1. CrPd2 (space group Pnma): DFT (r2SCAN) states at the Fermi level per eV per atom of its element (Cr 3d) 1.44, states at the Fermi level per eV per atom of its element (Pd 4d) 0.64
2. Cs2CuNi3F12 (space group No. 166): r²SCAN+U states at the Fermi level per eV per atom of its element (Cu 3d) 0.004, states at the Fermi level per eV per atom of its element (Ni 3d) 0.072, states at the Fermi level per eV per atom of its element (F 2p) 0.021